{"compound": "amorphous oxide with a metal composition of In:Ga:Zn = 3:2:1", "system": "In atom (bonded to 6 O; 3.96 Å from the defect) at an O vacancy with two H 2.1 and 4.1 Å away (charge +2; as one H on metal and a hydroxyl; the missing O was bonded to 1 In and 2 Ga; the metals nearest to the vacant site are Ga at 2.4 Å, In at 2.5 Å, Ga at 2.6 Å, In at 3.2 Å and In at 3.3 Å)", "method": "r²SCAN", "remark": "not checked against measurements; a learned potential made the glass; without the cell's charged background, about 0.2 eV higher per unit of positive charge; with the core hole its sign may differ", "In 1s binding energy shift without final-state effects, relative to the In average in the defect-free film [eV]": -0.30, "In 1s binding energy shift without final-state effects, relative to the same atom in the absence of the defect [eV]": -0.01}
{"compound": "amorphous oxide of In and Zn in the atomic ratio 2:1", "system": "In atom (bonded to 6 O; 3.30 Å from the defect) at interstitial H (charge +1; as a hydroxyl; nearest metals In at 2.6 Å, In at 2.7 Å, In at 2.7 Å, Zn at 2.8 Å and In at 2.9 Å)", "method": "r²SCAN", "remark": "not checked against measurements; a learned potential made the glass; includes a lasting rearrangement of the glass; without the cell's charged background, about 0.2 eV higher per unit of positive charge; with the core hole its sign may differ", "In 1s binding energy shift without final-state effects, relative to the In average in the defect-free film [eV]": -0.20, "In 1s binding energy shift without final-state effects, relative to the same atom in the absence of the defect [eV]": -0.03}
{"compound": "amorphous In-Zn oxide (In:Zn = 5:1)", "system": "In atom (bonded to 6 O; 3.74 Å from the defect) at an O vacancy holding one H (charge +1; as H on metal; the missing O was bonded to 3 In; nearest metals In at 2.0 Å, In at 2.3 Å, In at 2.3 Å, Zn at 3.0 Å and In at 3.4 Å)", "method": "r²SCAN", "remark": "not checked against measurements; a learned potential made the glass; without the cell's charged background, about 0.2 eV higher per unit of positive charge; with the core hole its sign may differ", "In 1s binding energy shift without final-state effects, relative to the In average in the defect-free film [eV]": -0.27, "In 1s binding energy shift without final-state effects, relative to the same atom in the absence of the defect [eV]": 0.11}